First-principles data

amorphous SiO2 with 4.1 OH per nm², TiI4 adsorbed, 1.45 nm² cell / r2SCAN+rVV10 (remark: one patch of a glass that a learned potential made; the slab has a lower form) / minimum Ti(molecule)–O(surface) distance 2.20 Å / max. Δd/d0 of the molecule's Ti-I bonds on adsorption 7 % / net charge of the adsorbed molecule by Bader charge analysis -0.02 e